## VSi2 (P6222), randomly placed V atoms on Si sites, 3.2 per 100 lattice sites, or 5% of the Si sites
GGA-PBEsol results
typical nearest-neighbor distance d(V–V): 3.05 angstrom
typical nearest-neighbor distance from V to Si: 2.48 angstrom
typical nearest-neighbor distance d(Si–Si): 2.47 angstrom